Crystal & Symmetry & Method & Volume [Å³/atom] \\
\hline
trigonal Mn$_{7}$NiSn intermetallic & #156 & DFT-r2SCAN & 15 \\